Computed values

- Cu [Fm-3m], randomly placed Rh atoms on Cu sites, 2.9 per 100 lattice sites: DFT (PBEsol) typical Rh–Rh nearest-neighbor distance 3.95 Å, typical dNN(Rh→Cu) 2.54 Å, typical Cu–Cu nearest-neighbor distance 2.51 Å